Calculations on orthorhombic perovskite SrMoO₃ (Imma) (+1.6% biaxial strain in the (001) plane) with HSE06 yield a density of electronic states g(E) within roughly 0.4 eV on either side of the Fermi level of 0.313 states/eV per atom, an elastic strain energy of 5.929 meV per atom and a half-trace of the in-plane stress tensor (compression negative) of 4.803 GPa.
Calculations on Nb4Pb4BiSb3 (I4mm) with PBEsol yield a density of electronic states g(E) within roughly 0.4 eV on either side of the Fermi level of 0.436 states/eV per atom.